First-principles data

formula & space group & case & theory & theoretical bandgap [eV] \\
\hline
Mn₂RuAuSb₂ & P4̄m2 & ε_[110] = +2%, uniaxial & LDA & 0.00 \\